Computed values

zinc-blende AlAs [F-43m], C on Al's site / HSE06 / C–As nearest-neighbour bond length for charge +1: 2.12 angstrom / magnitude of the C displacement from its lattice site for defect charge +1: 0.02 angstrom / C–As nearest-neighbour bond length for charge 0: 2.14 angstrom / magnitude of the C displacement from its lattice site for defect charge 0: 0.01 angstrom / C–As nearest-neighbour bond length for charge -1: 2.18 angstrom / magnitude of the C displacement from its lattice site for defect charge -1: 0.03 angstrom
In3AlAs4 [P-43m], C on In's site, an ordered alloy / r2SCAN+rVV10 / C–As nearest-neighbour bond length for charge +1: 2.09 angstrom / magnitude of the C displacement from its lattice site for defect charge +1: 0.03 angstrom / C–As nearest-neighbour bond length for charge 0: 2.13 angstrom / magnitude of the C displacement from its lattice site for defect charge 0: 0.01 angstrom
alpha-As2Te3 [C2/m, #12], C incorporated on the Te sublattice, Wyckoff position 4i, 3-fold coordinated by As, average bond length 2.80 Å / DD-RSH-CAM (remark: this charge state isn't settled) / C–As nearest-neighbour bond length for charge -2: 1.90 angstrom / magnitude of the C displacement from its lattice site for defect charge -2: 0.90 angstrom